{"compound": "BeCuAlSe3", "space_group": "Cm", "method": "GGA-PBEsol", "remark": "doubtful", "direction-averaged optical dielectric constant": 7.492, "n_avg (long-wavelength limit, mean over directions)": 2.737}
{"compound": "KYIn2I5Cl", "space_group": "P1", "method": "GGA-PBEsol", "direction-averaged optical dielectric constant": 4.499, "n_avg (long-wavelength limit, mean over directions)": 2.121}